Simulation summary

La2Si2O7 [P1], Zr on La's site, site 1a at 0.31 0.0 0.49 by r2SCAN with HSE06 band edges (remark: further charges may be stable) → unpaired electrons (charge +1) 0.00, unpaired electrons (charge 0) 1
YBi(PO$_{4}$)$_{2}$ [I$\bar{4}$m2], N$_\text{O}$, 8i Wyckoff site with reduced coordinates (0.17, 0, 0.66) by r2SCAN with HSE06 band edges → unpaired electrons (charge +1) 2, unpaired electrons (charge 0) 1, unpaired electrons (charge -1) 0.00